Calculated properties

Ra2BaSr3Se6 (Cm, No. 8) | DD-r²SCANH | computed band gap 3.65 eV
SrZn2AlSi (I4mm, No. 107) | DFT-PBEsol | computed band gap 0.00 eV
Ta2TiCo9 (P-3m1, No. 164), (0001) biaxial strain, ε_∥ = +3%, ε_⊥ = 0 | r²SCAN+SOC | computed band gap 0.00 eV
Li2HgSnSeTe3 (Cm, No. 8), ε_[010] = +0.8%, uniaxial | evGW@r²SCAN | computed band gap 1.58 eV
ordered HfSi0.5Ge0.5 (Amm2, No. 38) | DFT-PBEsol | computed band gap 0.00 eV
Cd3Te2Cl2 (I213, No. 199), lattice parameters set to Hg3Te2Cl2 values | PBE0-1/3+SOC | computed band gap 3.46 eV
Hg3WN4 (I-42m, No. 121) | DFT-r2SCAN (remark: doubtful: the gap is so narrow that the bands may be crossed or inverted) | computed band gap 0.06 eV
BaSiS3 (C2/m, No. 12) | MGGAC | computed band gap 3.76 eV
KY2FeO6 (R-3, No. 148) | TPSSh | computed band gap 1.94 eV
TiNbMoGa (Cmm2, No. 35) | DFT-HSE06 | computed band gap 0.00 eV
K2GaCoO4 (Pm, No. 6), lattice parameters set to K2AuCoO4 values | DFT-HSE06 | computed band gap 3.80 eV
Ba2Sr2ZnCd (Amm2, No. 38) | DFT-HSE06 | computed band gap 0.00 eV
CaAg3Ga2 (Cmmm), +2% biaxial strain in the (001) plane | HISS | computed band gap 0.00 eV
SnSi5 (Imm2, No. 44) | PBE0-1/3 | computed band gap 1.91 eV
Ag2InGaSeTe3 (P1, No. 1), under an applied pressure of 4 GPa | DFT (LDA) | computed band gap 0.28 eV
NbTe3Se8 (C2/m, No. 12) | rVV10 | computed band gap 0.00 eV